Calculated properties

DFT-r2SCAN gives interstitial N transport along the Σ5 (210)[001] symmetric tilt grain boundary of CsCl-prototype NiAl (remark: not checked against measurements) an E_seg relative to the same defect in bulk NiAl (negative = bound) of -1.75 eV.